First-principles data

tetragonal Pt5Ag (P4/mmm, tetragonal)
functional: HSE
theoretical bandgap energy: 0.00 eV

orthorhombic Ca2CeIr (Cmcm, orthorhombic)
functional: GGA-PBEsol
magnetic moment: 0.23 Bohr magnetons per atom